Formula & Space group & Theory & Result \\
\hline
K$_{2}$AmCl$_{6}$ & P2$_{1}$/c & HSE06 & calculated VBM–CBM gap 1.77 eV \\
RhPt2Cu & R-3m & r2SCAN & 450 nm reflectance 70 %; 550 nm reflectance 73 %; 633 nm reflectance 74 %; 650 nm reflectance 75 % \\